Simulation summary

Calculations on trigonal SrSbBiO₆ (P312, trigonal) with DFT (r2SCAN) yield an energy of formation of -1.78 eV/atom.

With DFT (LDA), we obtain for rhombohedral Ga₂InBAs₄ (R3m, rhombohedral) (-0.8% biaxial strain in the (0001) plane) a density of states within about 0.2 eV of the Fermi level of 0.035 states/eV per atom.

With N12, we obtain for BaMgSbH (P3m1) a mean electronic relative permittivity of 10.04, a long-wavelength refractive index (mean over directions) of 3.169 and a birefringence (extraordinary less ordinary index) of -0.282.

Calculations on tetragonal RbCs₃Te₂ (P-4m2, tetragonal) (+0.75% biaxial strain in the (001) plane) with DFT (LDA) yield an energy relative to the unstrained cell of 0.345 meV/atom and a mean in-plane stress, positive in tension of 0.150 GPa.

Calculations on CdCu2O3 (Pmmn) with DFT (LDA) (remark: doubtful: a missing or small moment may come from starting with too little spin, or none) yield a density of states within about 0.4 eV of the Fermi level of 0.282 states/eV per atom.

Calculations on orthorhombic AuMo₂ (Fmmm, orthorhombic) with hybrid DFT (HSE06) yield a volume of 16.0 Å³/atom.

Calculations on monoclinic GaAl₂InO₆ (Cm, monoclinic) with SOGGA yield a hole mass (harmonic mean over directions) of 2.530 m_e and an energy of mixing from InAl3O6 and InGa3O6 in the Cm structure of 3.186 meV/atom.

With DFT-PBEsol, we obtain for NiCu2In (P4/mmm) a bulk modulus of 149 GPa.

Calculations on Ga2AlN2Sb (P3m1) with PET-MAD-S 1.6 (machine-learned potential) (remark: without LO-TO splitting) yield a top optical phonon of 733 cm-1.

With DFT (LDA), we obtain for triclinic Sn₄Pd₄SrBa (P-1, triclinic) (remark: doubtful: it includes the strain energy of another functional's geometry) an energy of formation of -0.74 eV/atom.

Calculations on Cs2Cd2SSe2 (C2/m) with GW (G0W0 from r2SCAN) yield a calculated band gap of 2.68 eV.

Calculations on tetragonal ScMgSe₂ (P4/mmm, tetragonal) with DFT-PBEsol yield a bulk modulus of 74 GPa.